Crystal, Symmetry, Case, Functional, HSE06 minimum same-k energy spacing from the lowest conduction band to the next near the conduction band minimum (up to 5 eV) [eV]
Hg2MgS4Zn, Pmn21, carriers: electrons, HSE06 hybrid DFT, 1.17